Calculated properties

| crystal | method | remark | grain boundary energy [J/m²] | excess volume per area [Å] |
|---|---|---|---|---|
| twin boundary on the (11-26) plane of WC-type MoP | r2SCAN | not checked against measurements | 1.972 | 0.39 |
| Σ9 (771)/(-5-57)[1-10] asymmetric tilt grain boundary in diamond-cubic C | r2SCAN | not checked against measurements; a lower structure may exist | 2.904 | 0.14 |